Relaxed structures from a DFT study of an O vacancy near the interface of amorphous Al2O3 on monolayer WSe2

They can include metastable forms and reference structures, such as a clean host or a free molecule. Learned potentials proposed many of the starting structures, and made any amorphous part.

A periodic cell (Al64H8O99Se32W16), relaxed in r2SCAN+rVV10:
219
Lattice="13.1978 0 0 0 11.4296 0 0 0 19.3007" pbc="T T T"
Se 4.097 0.971 1.54
Se 7.409 0.976 1.537
Se 5.753 3.814 1.549
Se 4.104 6.658 1.521
Se 7.413 6.664 1.53
Se 2.445 9.541 1.53
Se 5.751 9.539 1.509
Se 9.06 9.541 1.533
Se 0.814 0.961 1.583
Se 10.707 0.973 1.578
Se 2.445 3.815 1.556
Se 9.049 3.831 1.578
Se 12.341 3.856 1.623
Se 0.795 6.679 1.567
Se 10.705 6.694 1.578
Se 12.349 9.552 1.554
W 2.465 0.01 3.217
W 5.753 0.014 3.192
W 9.043 0.01 3.213
W 12.358 0.014 3.239
W 0.813 2.872 3.249
W 4.099 2.87 3.22
W 7.4 2.868 3.225
W 2.467 5.719 3.212
W 5.756 5.726 3.205
W 9.049 5.734 3.232
W 0.804 8.596 3.212
W 4.106 8.572 3.174
W 7.396 8.579 3.18
W 10.701 8.597 3.225
W 10.689 2.875 3.252
W 12.344 5.748 3.258
Se 5.74 9.531 4.839
Se 0.82 0.959 4.898
Se 4.117 0.959 4.881
Se 7.39 0.956 4.881
Se 10.684 0.954 4.899
Se 2.465 3.826 4.906
Se 5.749 3.827 4.886
Se 9.034 3.826 4.909
Se 12.351 3.828 4.922
Se 0.824 6.688 4.872
Se 4.114 6.681 4.864
Se 7.39 6.696 4.876
Se 10.688 6.704 4.909
Se 2.48 9.52 4.857
Se 9.021 9.527 4.859
Se 12.356 9.54 4.896
H 1.371 7.381 7.022
H 1.851 10.841 7.131
H 9.569 6.195 7.401
O 12.361 0.516 7.715
H 7.456 8.428 7.781
O 6.972 9.274 7.817
O 9.704 10.228 7.828
O 1.405 2.213 7.921
O 9.468 5.391 7.917
O 1.536 10.395 7.924
O 1.323 7.503 7.986
Al 10.637 0.354 8.121
O 6.874 6.108 8.12
O 4.264 7.449 8.17
O 6.579 0.385 8.282
O 9.104 1.096 8.279
O 7.096 3.344 8.326
O 4.285 1.871 8.423
O 11.639 3.165 8.361
O 12.054 5.923 8.366
O 12.13 8.905 8.405
Al 8.006 10.836 8.393
Al 12.977 2.122 8.459
O 4.431 4.667 8.525
Al 5.361 8.865 8.581
Al 13.035 10.493 8.625
Al 5.4 3.22 8.699
Al 10.905 4.685 8.85
Al 7.947 4.941 8.8
Al 12.869 7.323 8.754
O 4.242 10.202 8.758
Al 5.391 6.237 8.934
Al 5.05 0.351 9.039
Al 2.738 7.219 9.02
Al 2.604 1.941 9.085
Al 10.56 9.386 9.117
Al 8.29 2.323 9.157
Al 2.475 10.163 9.526
O 9.327 3.701 9.562
O 11.358 10.972 9.689
O 2.311 5.719 9.834
O 5.999 7.962 9.92
O 2.709 0.425 10.041
O 9.686 8.199 9.979
O 0.722 10.037 10.1
O 8.233 10.468 10.134
O 13.168 1.68 10.233
Al 3.639 4.508 10.186
O 2.819 8.466 10.291
O 2.482 3.109 10.454
O 5.288 3.345 10.537
O 0.148 7.351 10.489
O 7.569 5.008 10.622
O 7.719 1.722 10.689
O 10.604 5.535 10.677
O 4.874 5.86 10.668
O 5.119 0.617 10.775
Al 0.997 5.873 11.045
Al 11.95 0.688 11.141
Al 8.475 8.99 11.226
O 0.058 4.403 11.293
Al 9.197 4.447 11.276
Al 8.602 0.281 11.437
Al 10.576 7.246 11.372
Al 13.159 9.154 11.423
Al 0.917 2.7 11.531
O 10.254 0.996 11.587
Al 6.123 1.842 11.579
Al 6.044 4.752 11.6
Al 5.741 7.681 11.598
Al 3.514 0.582 11.684
O 11.457 8.797 11.737
O 10.468 3.48 12.12
Al 2.743 7.998 12.051
Al 11.706 4.733 12.172
O 8.997 7.517 12.155
O 6.818 9.005 12.16
O 12.6 10.804 12.279
O 2.079 6.281 12.406
O 9.185 10.192 12.359
O 3.541 10.393 12.401
O 1.805 1.072 12.533
O 1.237 8.777 12.62
O 7.022 0.435 12.666
O 12.53 1.836 12.653
O 6.575 3.3 12.671
O 6.449 6.359 12.67
O 11.607 6.462 12.709
O 4.352 7.744 12.708
O 4.277 1.89 12.828
O 8.724 5.058 13.022
O 1.786 3.502 13.078
O 4.473 4.757 13.051
Al 10.824 9.999 13.061
Al 10.595 1.958 13.164
Al 8.127 6.712 13.426
Al 6.755 10.215 13.406
Al 0.272 0.508 13.499
O 8.749 2.24 13.638
Al 2.651 5.084 13.728
O 12.187 4.281 13.835
Al 5.014 6.415 13.839
Al 2.718 1.976 13.898
Al 5.202 3.196 13.933
O 10.776 0.092 14.027
Al 7.997 3.811 13.971
Al 3.707 10.368 14.101
Al 7.688 1.05 14.32
Al 11.712 7.073 14.332
Al 1.073 8.964 14.34
Al 0.459 3.578 14.375
O 10.908 8.711 14.414
O 5.373 10.066 14.594
O 0.433 10.559 14.744
O 7.835 10.748 14.694
O 3.534 6.188 14.842
O 3.204 0.465 14.888
O 6.164 1.794 14.938
O 0.892 1.889 14.863
O 6.511 4.321 14.881
O 2.76 9.072 14.91
O 10.934 2.325 14.982
O 3.643 3.207 14.969
O 1.368 4.955 15.026
O 0.113 7.644 15.013
Al 11.165 4.061 15.307
O 5.772 7.008 15.447
O 11.011 5.914 15.491
Al 10.595 0.655 15.687
O 9.229 4.135 15.739
Al 7.55 7.508 15.921
O 8.728 1.191 16.066
Al 10.497 8.979 16.159
O 12.759 3.634 16.252
Al 4.35 6.444 16.362
Al 5.653 10.08 16.38
Al 8.116 10.76 16.439
O 12.177 0.537 16.537
Al 0.224 1.873 16.647
Al 6.572 4.664 16.603
Al 9.539 5.929 16.632
O 9.374 7.723 16.589
O 7.108 9.132 16.644
O 9.841 10.535 16.552
Al 0.13 10.592 16.581
Al 3.136 0.514 16.657
Al 6.021 1.698 16.699
Al 3.588 3.482 16.726
Al 0.848 4.844 16.71
Al 2.931 8.951 16.719
Al 0.094 7.824 16.836
Al 8.841 2.765 16.85
O 12.075 9.11 16.935
O 4.803 4.804 17.012
O 7.695 5.947 16.955
O 3.983 10.372 16.989
O 6.53 0.063 17.059
O 1.435 0.512 17.103
O 1.256 9.181 17.086
O 4.279 1.851 17.163
O 7.081 3.046 17.265
O 1.988 3.651 17.341
O 3.67 7.593 17.392
O 0.302 6.271 17.499
O 10.116 2.682 18.028
O 10.358 5.287 18.065
H 11.257 5.622 18.179
H 11.716 2.245 18.298
H 10.298 3.635 18.257
O 12.716 2.147 18.39
H 13.016 2.911 18.907

A periodic cell (Al64H8O99Se32W16, charge +2), relaxed in r2SCAN+rVV10:
219
Lattice="13.1978 0 0 0 11.4296 0 0 0 19.3007" pbc="T T T"
Se 0.615 0.712 1.607
Se 3.908 0.719 1.573
Se 7.22 0.727 1.589
Se 10.514 0.733 1.62
Se 2.249 3.567 1.586
Se 5.563 3.565 1.588
Se 8.858 3.583 1.622
Se 0.594 6.424 1.595
Se 3.906 6.409 1.557
Se 7.219 6.419 1.575
Se 10.511 6.449 1.63
Se 2.251 9.284 1.567
Se 5.559 9.291 1.554
Se 8.867 9.299 1.581
Se 12.155 9.301 1.591
Se 12.135 3.614 1.67
W 2.261 5.474 3.245
W 5.557 5.478 3.241
W 0.606 8.331 3.247
W 3.913 8.317 3.214
W 7.203 8.333 3.226
W 2.271 11.189 3.244
W 5.559 11.192 3.237
W 0.619 2.624 3.278
W 3.904 2.62 3.252
W 7.208 2.623 3.271
W 10.495 2.631 3.301
W 8.855 5.487 3.277
W 12.158 5.505 3.302
W 10.509 8.354 3.267
W 8.855 11.194 3.264
W 12.17 11.195 3.273
Se 0.637 0.713 4.919
Se 3.916 0.713 4.914
Se 7.196 0.708 4.925
Se 10.507 0.709 4.942
Se 2.269 3.581 4.933
Se 5.547 3.579 4.922
Se 0.628 6.433 4.93
Se 3.91 6.427 4.901
Se 7.192 6.445 4.914
Se 10.499 6.461 4.943
Se 2.28 9.267 4.886
Se 5.542 9.276 4.883
Se 8.833 9.277 4.906
Se 12.169 9.292 4.93
Se 8.841 3.584 4.957
Se 12.166 3.582 4.959
H 1.476 8.245 7.122
H 1.925 11.014 7.165
H 9.594 6.255 7.389
H 7.513 8.704 7.579
O 12.42 0.605 7.7
O 6.985 9.475 7.846
O 9.748 10.254 7.817
O 1.452 2.235 7.912
O 9.503 5.452 7.91
O 1.382 7.688 7.911
O 1.625 10.495 7.922
Al 10.695 0.39 8.026
O 9.174 1.129 8.226
O 7.054 3.414 8.24
O 6.89 6.133 8.204
O 4.309 7.512 8.153
O 4.311 1.868 8.408
O 11.712 3.275 8.413
O 4.376 4.677 8.423
O 12.078 6.056 8.372
O 12.211 9.013 8.362
Al 8.103 10.934 8.409
O 6.761 0.677 8.503
Al 13.022 2.201 8.453
Al 5.375 3.256 8.632
Al 5.415 8.903 8.585
Al 13.102 10.599 8.623
Al 7.991 4.925 8.736
Al 12.943 7.438 8.686
Al 10.965 4.789 8.803
O 4.354 10.281 8.779
Al 5.359 6.233 8.895
Al 8.104 2.211 9.027
Al 2.756 7.342 8.962
Al 5.139 0.428 9.095
Al 2.637 1.95 9.078
Al 10.641 9.447 9.092
O 9.226 3.643 9.438
Al 2.545 10.244 9.538
O 2.203 5.836 9.689
O 11.422 11.038 9.659
O 9.751 8.261 9.95
Al 3.468 4.617 9.986
O 6.004 8.008 9.961
O 2.789 0.481 10.087
O 0.79 10.118 10.095
O 0.034 1.73 10.228
O 8.298 10.551 10.156
O 2.889 8.538 10.284
O 2.495 3.179 10.405
O 5.419 3.305 10.465
O 0.17 7.451 10.454
O 10.581 5.487 10.645
O 4.751 5.799 10.576
O 7.658 5.126 10.713
O 5.205 0.643 10.83
O 7.857 1.838 10.757
Al 0.981 5.957 11.007
Al 12.018 0.73 11.115
Al 9.314 4.115 11.145
Al 8.564 9.098 11.233
O 0.101 4.459 11.27
Al 10.671 7.288 11.287
Al 0.014 9.212 11.394
Al 8.682 0.347 11.472
Al 0.951 2.757 11.525
O 10.343 0.983 11.627
Al 6.221 1.893 11.574
Al 5.827 4.701 11.561
Al 5.737 7.953 11.639
Al 3.595 0.635 11.726
O 11.504 8.857 11.688
O 10.624 3.391 12.048
Al 2.769 8.03 12.031
Al 11.74 4.752 12.132
Al 8.076 6.198 12.101
O 9.052 7.564 12.105
O 6.886 9.135 12.215
O 2.134 6.314 12.337
O 12.651 10.847 12.281
O 9.25 10.248 12.392
O 1.881 1.109 12.55
O 6.422 6.455 12.527
O 3.66 10.454 12.453
O 11.677 6.497 12.617
O 1.29 8.834 12.607
O 7.084 0.512 12.709
O 12.616 1.871 12.664
O 6.601 3.367 12.667
O 4.373 7.813 12.723
O 4.323 1.963 12.851
O 8.874 4.94 12.925
O 4.54 4.811 13.016
Al 10.916 10.085 13.018
O 1.837 3.559 13.06
Al 10.696 1.946 13.197
Al 0.355 0.554 13.494
Al 6.743 10.331 13.468
O 8.814 2.285 13.649
Al 2.709 5.139 13.702
O 12.225 4.335 13.805
Al 5.104 6.463 13.79
Al 2.761 2.048 13.909
Al 5.252 3.231 13.945
Al 8.039 3.849 13.968
O 10.829 0.145 14.056
Al 11.769 7.124 14.244
Al 3.739 10.447 14.159
O 10.969 8.759 14.317
Al 1.112 9.027 14.329
Al 7.753 1.111 14.357
Al 0.511 3.65 14.36
O 5.397 10.13 14.692
O 0.467 10.618 14.746
O 3.651 6.254 14.808
O 7.84 10.8 14.766
O 3.254 0.559 14.921
O 0.946 1.962 14.864
O 6.57 4.435 14.862
O 2.781 9.153 14.943
O 6.235 1.892 14.964
O 10.97 2.388 15.008
O 3.695 3.313 14.959
O 1.428 5.041 14.995
O 0.152 7.691 14.962
Al 11.233 4.125 15.288
O 11.039 5.987 15.417
O 5.961 7.113 15.366
Al 10.628 0.705 15.715
O 9.228 4.231 15.705
Al 10.475 9.03 16.013
O 8.788 1.26 16.113
O 12.817 3.711 16.217
O 9.207 7.756 16.164
Al 4.463 6.559 16.308
Al 7.422 7.627 16.329
Al 9.557 5.976 16.512
Al 5.623 10.202 16.495
Al 8.13 10.877 16.513
O 12.194 0.588 16.561
Al 0.243 1.929 16.63
Al 6.621 4.707 16.603
O 9.84 10.55 16.55
Al 0.147 10.646 16.581
Al 3.146 0.638 16.691
Al 6.046 1.801 16.728
Al 3.639 3.604 16.721
Al 0.901 4.923 16.688
Al 0.081 7.87 16.79
Al 2.94 9.061 16.754
Al 8.902 2.857 16.864
O 12.028 9.111 16.855
O 7.067 9.252 16.856
O 4.873 4.926 16.982
O 7.71 6.008 17.024
O 6.548 0.179 17.103
O 1.444 0.577 17.097
O 1.243 9.22 17.091
O 3.959 10.503 17.057
O 4.311 1.973 17.168
O 7.138 3.126 17.271
O 2.055 3.776 17.34
O 3.898 7.783 17.313
O 0.321 6.335 17.464
O 10.2 2.845 18.007
O 10.356 5.513 17.995
H 11.273 5.793 18.107
H 10.338 3.785 18.28
O 12.825 2.241 18.377
H 11.837 2.398 18.352
H 0.02 2.929 18.935

A periodic cell (Al64H8O99Se32W16, charge +2), relaxed in r2SCAN+rVV10:
219
Lattice="13.1978 0 0 0 11.4296 0 0 0 19.3007" pbc="T T T"
Se 4.027 0.964 1.538
Se 7.341 0.969 1.545
Se 4.031 6.651 1.523
Se 7.343 6.659 1.539
Se 2.373 9.533 1.531
Se 5.681 9.533 1.513
Se 8.991 9.537 1.542
Se 0.741 0.953 1.585
Se 10.637 0.969 1.585
Se 2.371 3.808 1.556
Se 5.683 3.808 1.551
Se 8.98 3.825 1.588
Se 12.265 3.852 1.63
Se 0.719 6.671 1.571
Se 10.635 6.689 1.591
Se 12.276 9.545 1.558
W 2.395 0.005 3.215
W 5.681 0.007 3.195
W 8.974 0.005 3.222
W 12.289 0.007 3.243
W 4.027 2.863 3.219
W 7.328 2.863 3.231
W 2.393 5.712 3.213
W 5.683 5.719 3.207
W 8.979 5.729 3.241
W 0.731 8.588 3.214
W 4.036 8.564 3.175
W 7.324 8.575 3.186
W 10.632 8.592 3.234
W 0.742 2.865 3.251
W 10.619 2.868 3.263
W 12.273 5.742 3.267
Se 5.666 9.523 4.842
Se 7.317 0.949 4.885
Se 10.62 0.945 4.909
Se 0.754 0.953 4.897
Se 4.043 0.954 4.88
Se 2.393 3.819 4.905
Se 5.673 3.82 4.886
Se 8.961 3.819 4.915
Se 12.283 3.82 4.927
Se 0.756 6.682 4.877
Se 4.039 6.674 4.864
Se 7.315 6.689 4.879
Se 10.617 6.699 4.917
Se 2.408 9.516 4.853
Se 8.95 9.522 4.865
Se 12.289 9.535 4.901
H 1.385 7.461 6.97
H 1.95 10.725 7.096
H 9.579 6.208 7.39
H 7.497 8.634 7.618
O 12.409 0.54 7.711
O 9.735 10.216 7.838
O 1.429 2.235 7.931
O 9.479 5.401 7.903
O 1.34 7.576 7.937
O 6.968 9.414 7.858
O 1.617 10.435 7.952
Al 10.685 0.353 8.076
O 9.155 1.084 8.24
O 6.864 6.086 8.203
O 4.281 7.457 8.18
O 7.029 3.366 8.254
O 4.287 1.815 8.421
O 11.665 3.191 8.407
O 4.353 4.624 8.44
O 12.052 5.978 8.389
O 12.179 8.944 8.387
Al 8.084 10.884 8.418
O 6.738 0.625 8.505
Al 13.002 2.146 8.462
Al 5.349 3.202 8.644
Al 5.396 8.847 8.605
Al 13.094 10.522 8.611
Al 7.966 4.883 8.738
Al 12.905 7.366 8.717
Al 10.928 4.713 8.805
O 4.337 10.226 8.796
Al 5.334 6.175 8.903
Al 8.082 2.163 9.037
Al 2.725 7.272 8.989
Al 5.117 0.375 9.105
Al 2.609 1.895 9.088
Al 10.617 9.399 9.117
O 9.205 3.604 9.444
Al 2.524 10.187 9.549
O 2.206 5.764 9.741
O 11.397 10.991 9.679
Al 3.47 4.543 10.024
O 5.996 7.962 9.978
O 9.713 8.213 9.962
O 2.764 0.425 10.098
O 0.762 10.072 10.105
O 0.008 1.683 10.241
O 8.265 10.507 10.169
O 2.853 8.48 10.298
O 2.48 3.111 10.432
O 5.378 3.266 10.48
O 0.156 7.393 10.472
O 4.745 5.755 10.59
O 7.632 5.08 10.725
O 10.549 5.44 10.658
O 5.179 0.601 10.839
O 7.828 1.797 10.766
Al 0.964 5.896 11.03
Al 11.995 0.679 11.128
Al 9.285 4.071 11.156
Al 8.527 9.051 11.245
O 0.073 4.405 11.285
Al 10.637 7.24 11.3
Al 13.187 9.166 11.404
Al 8.654 0.3 11.482
Al 0.928 2.704 11.536
O 10.316 0.937 11.635
Al 6.192 1.846 11.588
Al 5.811 4.658 11.577
Al 3.566 0.59 11.736
Al 5.709 7.9 11.653
O 11.477 8.808 11.688
Al 2.736 7.975 12.048
O 10.594 3.344 12.059
Al 11.711 4.705 12.142
Al 8.05 6.152 12.116
O 9.022 7.521 12.122
O 6.853 9.087 12.234
O 12.621 10.796 12.297
O 2.1 6.266 12.371
O 9.223 10.2 12.4
O 6.397 6.405 12.547
O 3.639 10.413 12.468
O 1.849 1.06 12.565
O 11.644 6.45 12.63
O 1.262 8.791 12.621
O 7.052 0.466 12.719
O 12.584 1.821 12.678
O 6.572 3.32 12.679
O 4.343 7.762 12.735
O 4.293 1.917 12.865
O 8.845 4.893 12.939
O 4.51 4.765 13.028
Al 10.888 10.037 13.026
O 1.806 3.51 13.077
Al 10.667 1.898 13.206
Al 0.323 0.507 13.512
Al 6.702 10.286 13.482
O 8.782 2.238 13.661
Al 2.679 5.088 13.724
O 12.193 4.289 13.817
Al 5.073 6.414 13.805
Al 2.729 2.001 13.922
Al 5.22 3.186 13.955
Al 8.009 3.804 13.983
O 10.796 0.097 14.066
Al 3.705 10.405 14.175
Al 11.738 7.075 14.257
O 10.939 8.711 14.326
Al 1.079 8.98 14.343
Al 7.72 1.065 14.367
Al 0.478 3.602 14.374
O 5.361 10.086 14.712
O 3.62 6.207 14.824
O 0.434 10.571 14.763
O 7.804 10.754 14.777
O 3.217 0.516 14.938
O 0.908 1.914 14.881
O 6.537 4.389 14.874
O 6.202 1.846 14.974
O 10.935 2.341 15.02
O 3.662 3.271 14.97
O 1.395 4.991 15.012
O 0.121 7.643 14.977
O 2.746 9.11 14.959
Al 11.198 4.078 15.297
O 11.006 5.94 15.433
O 5.928 7.066 15.38
Al 10.592 0.656 15.723
O 9.193 4.187 15.714
Al 10.441 8.983 16.02
O 8.754 1.213 16.124
O 12.779 3.667 16.23
O 9.172 7.71 16.173
Al 4.43 6.518 16.323
Al 7.388 7.582 16.343
Al 9.523 5.931 16.527
Al 5.585 10.156 16.515
Al 8.093 10.829 16.524
O 12.155 0.539 16.574
Al 6.584 4.663 16.614
O 9.804 10.502 16.557
Al 0.109 10.599 16.596
Al 3.105 0.597 16.708
Al 6.009 1.754 16.738
Al 0.199 1.885 16.65
Al 3.602 3.56 16.732
Al 0.864 4.874 16.703
Al 0.046 7.822 16.805
Al 2.904 9.02 16.77
Al 8.861 2.812 16.869
O 11.992 9.062 16.868
O 7.032 9.206 16.871
O 4.836 4.883 16.996
O 7.675 5.962 17.038
O 6.513 0.134 17.117
O 1.402 0.534 17.119
O 1.207 9.173 17.109
O 3.92 10.463 17.075
O 4.274 1.93 17.178
O 7.1 3.08 17.28
O 3.87 7.746 17.325
O 2.016 3.723 17.352
O 0.285 6.286 17.48
O 10.153 2.817 18.016
O 10.315 5.481 18.019
H 11.237 5.752 18.12
H 11.744 2.354 18.328
H 10.289 3.76 18.284
O 12.737 2.209 18.384
H 13.096 2.929 18.927

A periodic cell (Al64H8O99Se32W16, charge +2), relaxed in r2SCAN+rVV10:
219
Lattice="13.1978 0 0 0 11.4296 0 0 0 19.3007" pbc="T T T"
Se 4.062 1.024 1.523
Se 7.379 1.03 1.525
Se 2.411 3.87 1.546
Se 5.718 3.865 1.54
Se 4.065 6.705 1.514
Se 7.378 6.71 1.517
Se 2.409 9.587 1.514
Se 5.712 9.591 1.487
Se 9.027 9.593 1.514
Se 12.318 9.599 1.535
Se 0.785 1.009 1.57
Se 10.674 1.022 1.571
Se 9.015 3.883 1.576
Se 12.307 3.904 1.603
Se 0.761 6.725 1.553
Se 10.675 6.737 1.563
W 2.435 0.057 3.201
W 5.718 0.064 3.173
W 9.01 0.061 3.2
W 12.328 0.06 3.222
W 0.781 2.923 3.235
W 4.063 2.921 3.208
W 7.365 2.92 3.217
W 10.659 2.925 3.243
W 2.425 5.771 3.207
W 5.72 5.777 3.194
W 9.018 5.787 3.221
W 12.316 5.798 3.246
W 0.769 8.639 3.197
W 4.072 8.623 3.158
W 7.356 8.631 3.155
W 10.67 8.644 3.204
Se 2.444 9.566 4.839
Se 5.705 9.582 4.817
Se 8.983 9.571 4.828
Se 0.791 1.007 4.877
Se 4.083 1.007 4.864
Se 7.355 1.001 4.864
Se 10.659 0.998 4.886
Se 2.428 3.875 4.895
Se 5.711 3.877 4.874
Se 9.001 3.878 4.897
Se 12.321 3.879 4.906
Se 0.787 6.743 4.878
Se 4.076 6.737 4.855
Se 7.357 6.753 4.856
Se 10.658 6.756 4.894
Se 12.322 9.587 4.877
H 1.754 7.559 7.1
H 1.935 11.024 7.099
H 7.488 8.631 7.37
H 9.553 6.266 7.46
O 12.437 0.607 7.679
O 9.84 10.217 7.684
O 7.048 9.393 7.778
O 1.475 2.234 7.94
O 9.556 5.402 7.885
O 1.646 10.542 7.883
Al 10.707 0.373 7.968
O 9.142 1.059 8.082
O 1.619 7.593 8.061
O 6.969 3.341 8.236
O 6.994 6.097 8.193
O 12.212 6.123 8.175
Al 8.153 10.879 8.226
O 11.787 3.313 8.317
O 12.315 8.994 8.311
O 6.759 0.59 8.424
O 4.296 1.839 8.44
Al 13.039 2.187 8.442
O 4.533 7.559 8.446
O 4.312 4.685 8.494
Al 5.3 3.245 8.644
Al 11.14 4.868 8.643
Al 13.131 10.602 8.589
Al 8.035 4.792 8.695
Al 5.41 6.059 8.723
Al 13.093 7.441 8.68
Al 5.635 8.946 8.826
O 4.441 10.252 8.805
Al 8.026 2.071 8.959
Al 10.707 9.395 8.97
Al 5.16 0.411 9.092
Al 2.629 1.952 9.13
Al 2.935 7.314 9.228
O 9.225 3.426 9.267
Al 2.556 10.249 9.445
O 11.398 11.01 9.612
O 9.812 8.145 9.724
O 8.361 10.483 9.953
O 2.76 0.445 10.096
O 2.485 5.843 10.068
O 0.795 10.084 10.059
O 13.168 1.716 10.229
Al 3.675 4.516 10.315
O 6.543 8.5 10.335
O 2.986 8.686 10.333
O 0.248 7.398 10.443
O 2.488 3.132 10.483
O 5.238 3.449 10.474
O 10.686 5.372 10.452
O 5.194 6.012 10.536
O 7.734 1.662 10.692
O 7.772 4.858 10.654
O 5.144 0.628 10.841
Al 8.473 8.875 10.819
Al 9.367 4.107 10.855
Al 11.932 0.693 11.11
Al 1.044 5.956 11.183
Al 10.598 7.162 11.159
O 0.067 4.435 11.269
Al 13.183 9.156 11.347
Al 8.623 0.175 11.364
Al 0.903 2.762 11.508
Al 6.195 4.659 11.496
O 10.216 0.985 11.583
Al 5.803 7.497 11.579
O 11.465 8.731 11.605
Al 3.514 0.592 11.742
Al 6.234 1.724 11.69
O 8.929 7.363 11.778
Al 11.705 4.679 12.144
Al 2.99 8.645 12.115
O 10.309 3.551 12.211
O 9.105 10.008 12.174
O 12.522 10.773 12.241
O 3.617 10.339 12.518
O 1.806 0.966 12.582
O 12.455 1.8 12.636
O 6.435 6.131 12.638
O 1.89 6.241 12.641
O 11.497 6.393 12.58
O 4.381 7.688 12.616
O 1.284 8.882 12.567
O 7.05 0.296 12.713
O 6.521 3.265 12.651
O 4.234 1.839 12.887
Al 10.758 9.934 12.928
O 4.343 4.731 12.981
O 6.949 8.477 13
O 1.724 3.426 13.099
Al 7.966 6.941 13.121
Al 10.513 1.904 13.188
Al 0.237 0.471 13.478
Al 6.77 10.095 13.618
O 8.662 2.331 13.73
O 12.163 4.246 13.818
Al 2.578 5.08 13.77
Al 4.961 6.329 13.764
Al 2.659 1.964 13.936
Al 5.159 3.181 13.928
O 10.575 0.012 13.98
O 8.622 5.639 14.011
Al 8.067 3.981 14.207
Al 11.652 6.989 14.216
O 10.795 8.616 14.256
Al 1.031 8.912 14.291
Al 3.702 10.437 14.274
Al 7.654 1.054 14.367
Al 0.426 3.535 14.4
O 0.348 10.498 14.711
O 5.339 10.084 14.783
O 7.818 10.751 14.829
O 0.801 1.829 14.869
O 6.416 4.244 14.944
O 3.561 6.182 14.856
O 0.042 7.581 14.897
O 2.716 9.083 14.904
O 3.136 0.504 14.976
O 6.107 1.724 14.969
O 10.903 2.259 14.965
O 3.606 3.214 14.982
O 1.361 4.867 15.101
Al 11.161 3.998 15.316
O 5.886 6.984 15.371
O 11.007 5.868 15.454
Al 10.498 0.571 15.667
O 9.195 4.037 15.836
Al 10.356 8.907 15.982
O 9.08 7.65 16.133
O 8.73 1.161 16.196
O 12.702 3.573 16.261
Al 4.402 6.475 16.327
Al 9.434 5.851 16.421
Al 7.309 7.5 16.377
O 12.062 0.438 16.512
Al 0.021 10.502 16.538
Al 0.088 1.781 16.642
Al 5.524 10.086 16.599
O 9.753 10.42 16.562
Al 8.049 10.789 16.578
Al 3.012 0.565 16.749
Al 5.929 1.677 16.727
Al 3.524 3.506 16.742
Al 6.48 4.578 16.674
Al 13.175 7.723 16.729
Al 2.85 8.967 16.73
Al 0.796 4.767 16.766
O 11.927 8.971 16.794
O 6.98 9.139 16.904
Al 8.793 2.722 17.005
O 4.74 4.84 17.044
O 7.596 5.872 17.043
O 1.144 9.077 17.024
O 1.3 0.445 17.111
O 3.833 10.428 17.075
O 6.458 0.073 17.171
O 4.202 1.875 17.201
O 7.017 2.993 17.328
O 3.903 7.766 17.296
O 1.946 3.612 17.412
O 0.246 6.225 17.474
O 10.194 5.471 17.976
O 10.101 2.787 18.135
H 11.105 5.767 18.091
H 11.629 2.291 18.341
H 10.235 3.757 18.312
O 12.621 2.085 18.381
H 13.025 2.775 18.929
